First-principles data

Task: estimate the DFT (PBE) result for Sr3TaNb2O9 (space group P-3m1) (remark: doubtful: it includes the strain energy of another functional's geometry).
Answer: excess enthalpy over a mechanical mixture of Pm-3m SrTaO3 and Pm-3m SrNbO3 -12.12 meV/atom